Simulation summary

At the PBEsol level, co-substituted orthorhombic Hf<sub>0.5</sub>Zr<sub>0.5</sub>O<sub>2</sub> (space group Pbcn, No. 60) with 12.5% Ta occupancy of the cation sites and 6.25% N occupancy of the anion sites (stress-free, one quasi-random Hf14Zr14Ta4O60N4 cell) (remark: not checked against measurements) shows a shortest edge of the pseudocubic cell of 4.934 Å, a middle edge of the pseudocubic cell of 5.172 Å and a longest edge of the pseudocubic cell of 5.674 Å.